formula  system  theory  remark  relative enthalpy at 298 K (vs. separated reactants) [kJ/mol]
reactant complex (RC) of the protolysis RuO(NH2)F3(g) + NH3(g) → RuO(NH2)2F2(g) + HF(g)  singlet  PW6B95-D3(BJ)//ωB97X-D3(BJ)  not checked against measurements  -70.1
the product complex of the gas-phase abstraction Cu(Me-amd) + O → Cu(CH3NC(CH2)NCH3) + OH  triplet; Me-amd: N,N'-dimethylacetamidinate  ωB97M-V//ωB97X-D3(BJ)  not checked against measurements  -304.5